Calculated properties

At the r²SCAN level, Zr2(CN2)N2 (Immm) shows a computed smallest direct band-gap energy E_g,dir of 2.26 eV.
According to HSE06, TlInO2 (R32) has a computed energy band gap of 2.72 eV.
According to PBEsol, HfTiNbC3 (Imm2) has a heat of formation of -0.84 eV per atom.
At the r²SCAN level, WNiB (Pnma) shows a density of 13.72 g/cm^3, an energy relative to competing phases of 14 meV atom⁻¹, a cohesive energy of 6.64 eV per atom and a density of states at the Fermi level of 0.55 per eV per atom.